DFT-r2SCAN gives TiNb2Al2 in No. 127 (remark: metallic, and in good metals electrons carry most of the heat) a Pugh's ductility index (B/G) of 1.47, a longitudinal wave velocity of 7.15 km/s, a S-wave velocity VS of 4.27 km/s, an average acoustic velocity of 4.73 km/s, a ΘD of 548 K and a minimum lattice contribution to the thermal conductivity of 1.3 W/m·K.
DFT-r2SCAN gives ordered Mg3Ga0.5Al0.5 in No. 38 a reflectivity at 450 nm of 88 %, a reflectivity at 550 nm of 87 %, a reflectivity at 633 nm of 87 % and a reflectivity at 650 nm of 87 %.
DFT-r2SCAN predicts that BiRuO4 in No. 7 has a Bi 6s electron count per atom (filled states) of 1.8, a band center ε_6s − E_VBM of occupied Bi states of -8.74 eV, a Bi 6p electron count per atom (filled states) of 1.2, a band center ε_6p − E_VBM of occupied Bi states of -4.63 eV, a Ru 4d electron count per atom (filled states) of 5.7 and a band center ε_4d − E_VBM of occupied Ru states of -4.26 eV.
DFT-r2SCAN gives Ca2AgAu4Sn3 in No. 115 a minimum gold–tin bond distance d_min of 2.61 Å, a minimum silver–gold bond distance d_min of 2.75 Å and a minimum calcium–tin bond distance d_min of 3.48 Å.
DFT-r2SCAN predicts that Er2Si2O7 in C2/m has a Pugh's ductility index (B/G) of 2.34, a longitudinal wave velocity of 6.44 km/s, a S-wave velocity VS of 3.36 km/s, an average acoustic velocity of 3.76 km/s, a ΘD of 480 K and a minimum lattice contribution to the thermal conductivity of 1.3 W/m·K.
DFT-HSE06 gives Rb2MoIBr5 in I4mm a largest absolute integrated magnetization in any Mo atomic sphere of 1.50 μB.
DFT-r2SCAN gives YZrZn4 in No. 216 a magnetisation μ0M of 0.21 T and a spin polarisation P(EF) of 47 %.
DFT-r2SCAN gives TaNi14In in No. 123 a magnetic moment at the Ta site of -0.10 μB.
r2SCAN+rVV10 gives La4Te3 in No. 220 a G of 34.2 GPa, a Young's modulus of 86.8 GPa, a Poisson's ratio σ of 0.27, a theoretical density of 7.06 g/cc, a bulk modulus −V(∂P/∂V) of 63.2 GPa and a universal anisotropy index A^U of 0.82.
DFT-r2SCAN gives Ta2NiGa3 in No. 194 a G of 114 GPa, a Young's modulus of 285 GPa, a Poisson's ratio σ of 0.25, a theoretical density of 12.1 g/cc, a bulk modulus −V(∂P/∂V) of 191 GPa and a universal anisotropy index A^U of 0.03.
DFT-r2SCAN gives Sc3GeC in Pm-3m a DOS at EF of 0.47 per eV per atom.
DFT-HSE06 gives Cs3Ac3PuS8 in R-3m a calculated minimum vertical gap between the valence and conduction bands of 2.09 eV.
DFT-r2SCAN predicts that Ti2S in Pnnm has an imaginary part of the dielectric constant due to interband transitions at 3 eV of 15 and an imaginary part of the dielectric constant due to interband transitions at 5 eV of 7.4.
DFT-r2SCAN gives Y4CoGa12 in No. 229 a minimum cobalt–gallium bond distance d_min of 2.42 Å, a Ga–Ga nearest-neighbor distance of 2.81 Å and a minimum yttrium–gallium bond distance d_min of 3.01 Å.
DFT-r2SCAN predicts that MgNi3Ga2 in No. 194 has a ratio of absorption cross-section to particle volume for a small sphere suspended in water at wavelengths of 400 to 700 nm of 22 μm²/μm³ and a ratio of absorption cross-section to particle volume for a small sphere suspended in water at wavelengths of 700 to 1350 nm of 5.2 μm²/μm³.
DFT-r2SCAN predicts that TlScCr2O8 in No. 164 has an electron effective mass in the ab plane of 1.4 mₑ and an effective electron mass in the c direction of 25 mₑ.
DFT-r2SCAN predicts that MgPtCu2 in No. 119 has a ratio of absorption cross-section to particle volume for a small sphere suspended in water at wavelengths of 400 to 700 nm of 21 μm²/μm³ and a ratio of absorption cross-section to particle volume for a small sphere suspended in water at wavelengths of 700 to 1350 nm of 4.2 μm²/μm³.
r2SCAN+rVV10 predicts that BaHgUBr6 in No. 163 has a mean atomic volume of 41.5 Å^3/atom.
r2SCAN+U gives FeV2O6 in No. 14 a calculated minimum vertical gap between the valence and conduction bands of 1.04 eV.
r2SCAN+U gives SrCoSbO5 in No. 15 an E_hull of 57 meV/atom, a theoretical density of 5.39 g/cc and a ΔEf with SOC of -1.989 eV per atom.
r2SCAN+U predicts that CuMn2V3(PO4)6 in No. 1 has a Cu 3d electron count per atom (filled states) of 9.1, a band center ε_3d − E_VBM of occupied Cu states of -2.30 eV, a Mn 3d electron count per atom (filled states) of 5.1, a band center ε_3d − E_VBM of occupied Mn states of -3.05 eV, a V 3d electron count per atom (filled states) of 2.9 and a band center ε_3d − E_VBM of occupied V states of -4.42 eV.
DFT-HSE06 gives SrCaMnRuO6 in No. 4 a calculated minimum vertical gap between the valence and conduction bands of 0.85 eV.
r2SCAN with spin–orbit coupling gives PdH2Br6 in C2/c a bandgap (r2SCAN, SOC included) of 0.97 eV.
DFT-r2SCAN gives LiAsF6·H2O in Imma an electron effective mass mn* (density of states) of 0.97 mₑ, a NC (300 K) of 2.4e+19 cm⁻³, an energy distance from the lowest conduction band to the next of 0.87 eV, a hole eff. mass of 8.3 mₑ, a valence band DOS mass of 12 mₑ and an effective density of states in the valence band at room temperature of 1e+21 cm⁻³.
DFT-r2SCAN gives TiNi2Pd6 in No. 12 a calculated E_gap of 0.00 eV.
DFT-r2SCAN gives ordered ZrTiGe0.5Si0.5 in No. 99 a magnetisation μ0M of 0.18 T and a spin polarisation P(EF) of -13 %.
DFT-r2SCAN gives NaLi2PuCl6 in R3 a mean atomic volume of 23.7 Å^3/atom.
DFT-r2SCAN gives ordered Mg0.5Zn1.5Ga in No. 71 an elastic stiffness C44 of 18.0 GPa, an elastic stiffness C55 of 10.2 GPa and an elastic stiffness C66 of 22.8 GPa.
DFT-r2SCAN predicts that Sc3AgC in No. 167 has a ratio of absorption cross-section to particle volume for a small sphere suspended in water at wavelengths of 400 to 700 nm of 16 μm²/μm³ and a ratio of absorption cross-section to particle volume for a small sphere suspended in water at wavelengths of 700 to 1350 nm of 7.6 μm²/μm³.
DFT-r2SCAN gives ThSc2 in No. 166 a Th 6d PDOS at EF (states/eV/Th atom) of 0.80, a Th 5f PDOS at EF (states/eV/Th atom) of 0.41 and a Sc 3d PDOS at EF (states/eV/Sc atom) of 1.15.
DFT-r2SCAN predicts that Co6AlGe in P4/mmm has an EFG tensor eigenvalue Vzz for Al of -0.17 ×10²¹ V/m², an aluminum electric field gradient (EFG) asymmetry parameter of 0.00, an unsigned quadrupole coupling constant (QCC) of Al of 0.586 MHz, a highest-frequency Al NQR line of 0.176 MHz, an EFG tensor eigenvalue Vzz for Ge of 0.70 ×10²¹ V/m² and a germanium electric field gradient (EFG) asymmetry parameter of 0.00.
r2SCAN+rVV10 gives C9H14ClNO6 in No. 15 a N 2p electron count per atom (filled states) of 3.5, a band center ε_2p − E_VBM of occupied N states of -6.31 eV, a Cl 3p electron count per atom (filled states) of 5.7 and a band center ε_3p − E_VBM of occupied Cl states of -0.26 eV.